Calculated properties

| formula | space group | system | functional | remark | surface energy [J/m2] |
|---|---|---|---|---|---|
| La2Sb | Pnma | (001) surface, 21.0 Å film | HSE12 | doubtful: it includes the strain energy of another functional's geometry | 0.84 |
| TiIrPdCu | F-43m | (110) surface, 6.4 Å film | r²SCAN+SOC | doubtful: it includes the strain energy of another functional's geometry | 2.05 |
| monoclinic Ba$_4$SiCl$_4$ (0 1 0) surface | C2/m | 9.3 Å slab | r²SCAN+D3(BJ)-ATM | - | 0.48 |
| Ru4CuAl5 | P4/mmm | (101) surface, 11.8 Å film | DFT-HSE06 | doubtful: it includes the strain energy of another functional's geometry | 2.64 |
| rhombohedral Pt$_3$Au$_2$ (0001) surface | R$\bar{3}$m | 11.6 Å slab | DFT-r2SCAN | - | 1.49 |
| rhombohedral FeIr$_2$Pd (11$\bar{2}$0) surface | R3m | 6.7 Å slab | DFT-PBEsol | - | 2.77 |
| monoclinic Nb$_2$Ti$_3$C$_5$ (1 0 0) surface | C2/m | 17.8 Å slab | DFT-r2SCAN | - | 3.85 |
| rhombohedral FePtPdNi (11$\bar{2}$0) surface | R3m | 6.7 Å slab | DFT-HSE06 | doubtful: it includes the strain energy of another functional's geometry | 1.62 |
| orthorhombic BaAuGa$_2$ (0 0 1) surface | Cmcm | 3.6 Å slab | DFT-r2SCAN | - | 0.82 |
| rhombohedral MgHg$_3$S$_3$Se (11$\bar{2}$0) surface | R3m | 10.4 Å slab | DFT-r2SCAN | - | 0.30 |
| Pd7Au3 | C2/m | (110) surface, 7.6 Å film | optB88-vdW | doubtful: it includes the strain energy of another functional's geometry | 1.80 |
| RbZnP | P63/mmc | (11-20) surface, 10.1 Å film | PBEsol+U | doubtful: it includes the strain energy of another functional's geometry | 0.48 |
| hexagonal LaH$_3$O$_3$ (0001) surface | P6$_3$/m | 5.7 Å slab | PET-OMat-S (machine-learned potential) | - | 0.53 |
| hexagonal Sc$_2$TiZn$_6$ (10$\bar{1}$0) surface | P6/mmm | 19.2 Å slab | DFT-PBEsol | - | 1.66 |
| orthorhombic Cs$_2$Cu$_2$SSe (0 1 0) surface | Amm2 | 5.4 Å slab | PET-OMat-S (machine-learned potential) | - | 0.17 |
| tetragonal YPdBC (1 0 0) surface | P4/nmm | 11.1 Å slab | r²SCAN+D3(BJ) | - | 2.19 |
| triclinic Ba$_2$Se$_3$ (0 0 1) surface | P$\bar{1}$ | 13.0 Å slab | DFT-r2SCAN | - | 0.25 |
| rhombohedral CsO$_3$Cl (11$\bar{2}$0) surface | R3m | 9.5 Å slab | DFT-PBEsol | - | 0.14 |
| LaHfRh2 | P4/mmm | (110) surface, 9.2 Å film | DFT-PBEsol | - | 1.22 |
| Y2Pt6P | R-3m | (0001) surface, 5.7 Å film | DFT-r2SCAN | - | 1.08 |
| orthorhombic Ca$_2$Ni$_2$Zn (1 0 0) surface | Immm | 8.2 Å slab | r²SCAN-L | doubtful: it includes the strain energy of another functional's geometry | 0.96 |
| monoclinic MgAu$_3$Zn$_4$ (0 1 0) surface | C2/m | 9.1 Å slab | DFT-HSE06 | doubtful: it includes the strain energy of another functional's geometry | 1.10 |
| tetragonal CoCu (1 0 0) surface | P4/nmm | 7.1 Å slab | MACE-MPA-0 (machine-learned potential) | - | 1.81 |
| rhombohedral Pb$_2$STe (11$\bar{2}$0) surface | R3m | 6.4 Å slab | MACE-MPA-0 (machine-learned potential) | - | 0.23 |
| tetragonal NbSn$_2$ (0 0 1) surface | I4/mmm | 13.9 Å slab | DFT-PBEsol | - | 1.16 |
| rhombohedral In$_5$P$_3$As$_2$ (11$\bar{2}$0) surface | R$\bar{3}$m | 7.8 Å slab | DFT-PBEsol | - | 0.65 |
| trigonal In$_4$NP$_3$ (11$\bar{2}$0) surface | P3m1 | 4.0 Å slab | DFT-PBEsol | - | 0.45 |
| Mg2YCu2Ge2 | R-3m | (11-20) surface, 6.3 Å film | DFT-HSE06 | doubtful: it includes the strain energy of another functional's geometry | 1.14 |
| Rb2CuTaS4 | Fddd | (100) surface, 4.1 Å film | DFT-PBEsol | - | 1.07 |
| orthorhombic MgCd$_2$STe$_2$ (0 1 0) surface | Imm2 | 19.9 Å slab | DFT-PBEsol | - | 0.27 |
| alpha-cristobalite BeF2 | P41212 | (001) surface, 5.0 Å film | WC | doubtful: it includes the strain energy of another functional's geometry | 1.03 |
| orthorhombic BaPtZn$_3$ (0 1 0) surface | Cmc2$_1$ | 12.0 Å slab | MACE-MPA-0 (machine-learned potential) | - | 0.51 |